DFT results

HISS+SOC gives CoPtSi4 in P4/mmm (at 6 GPa) a calculated E_gap of 0.00 eV. HSE06 hybrid DFT gives SbNO in Cc a calculated E_gap of 2.75 eV. ωB97X gives rubidium sodium iridium fluoride (Rb2NaIrF6) in Fm-3m, cubic a calculated E_gap of 10.17 eV. HSE06 hybrid DFT predicts that InGa3N3As in Cm, monoclinic (ε_biax = +1% in the (010) plane) has a calculated E_gap of 0.00 eV. PBEsol0 gives Mg2Zn4S3Te3 in P3m1, trigonal (cell parameters taken from Cd2Zn4S3Te3) a calculated E_gap of 1.89 eV. vdW-DF-cx gives CaMgSe2 in P4/mmm a calculated E_gap of 1.56 eV. r2SCAN meta-GGA predicts that InGaAl2N4 in Cm has a calculated E_gap of 2.17 eV. HSE06+D3(BJ) gives SnSi2P3 in P1, triclinic a calculated E_gap of 0.83 eV. HSE06 hybrid DFT predicts that TaNiAl intermetallic in P-6m2, hexagonal (cell parameters taken from TaNiGa) has a calculated E_gap of 0.00 eV. HSE06 hybrid DFT gives scandium indium aluminum nitride (ScInAlN3) in P3m1, trigonal (pressurized to 2 GPa) a calculated E_gap of 2.88 eV. r2SCAN meta-GGA gives barium silver copper sulfide (Ba2AgCuS4) in P4/mmm, tetragonal a calculated E_gap of 0.00 eV. HISS+SOC gives rubidium thallium iodide (Rb2TlI3) in Immm, orthorhombic a calculated E_gap of 3.78 eV. HSE06 hybrid DFT gives Ca2SSe in P4/mmm, tetragonal (ε_biax = -0.75% in the (001) plane) a calculated E_gap of 3.18 eV. HSE06 hybrid DFT predicts that delta-TiN (ε_biax = +2.4% in the (111) plane) has a calculated E_gap of 0.00 eV. When unstrained TiN (rock-salt (B1), Fm-3m) is measured, the band gap is 0 eV (a metal, no gap). HISS gives Mg2V2O7 in P-1 (+0.8% uniaxial strain along [100]) a calculated E_gap of 5.00 eV. WC gives gallium oxide (GaO) in Immm, orthorhombic a calculated E_gap of 1.72 eV. HSE06 hybrid DFT predicts that CaIn4Zn2 in I4/mmm has a calculated E_gap of 0.00 eV. TM predicts that KGaSnS4 in I-4 (-1.5% biaxial strain in the (001) plane) has a calculated E_gap of 2.79 eV. Measurements on unstrained KGaSnS4 (cubic, Pa-3) find a band gap of 2.1 eV. HSE06 hybrid DFT gives Hg2Zn2SeTe3 in P-4m2, tetragonal a calculated E_gap of 0.64 eV. r2SCAN+rVV10 predicts that NaCuHgSnSe4 in I-4, tetragonal (ε_biax = +1.2% in the (110) plane) (remark: doubtful: the gap is so narrow that the bands may be crossed or inverted) has a calculated E_gap of 0.14 eV. TPSS predicts that potassium gold carbide (KAuC2) in P42/mmc, tetragonal has a calculated E_gap of 2.27 eV. HSE06 hybrid DFT gives Al4NAs2Sb in I-42m, tetragonal (pressurized to 0.5 GPa) a calculated E_gap of 1.36 eV. WC predicts that Al4P3N in P-43m, cubic has a calculated E_gap of 0.43 eV. HSE06 hybrid DFT gives barium strontium zirconium oxide (Ba5SrZrO8) in Immm, orthorhombic a calculated E_gap of 4.04 eV.